Compound	Space group	Method	Result
K2BeSnSe4	I-42m	PBEsol	shear modulus 15 GPa; Young's modulus 38 GPa
TaCoSi	Pnma	r²SCAN	formation energy -0.7 eV per atom